First-principles data

NaNi₄Zn₈ (I4/mmm, #139), partner: Mg(0001), face: (1 1 0); r2SCAN+rVV10; work of adhesion to Mg(0001) (r2SCAN+rVV10): 1.76 J/m²; r2SCAN+rVV10 wetting ratio with Mg(0001): 1.245